Calculated properties

* ordered AlTa0.5Nb0.5O4 [Immm]: r²SCAN mean distance from Ta to its 6 nearest neighbours 1.978 Å
* ScTaO4 [P21/c]: HSE06 mean distance from Ta to its 6 nearest neighbours 1.985 Å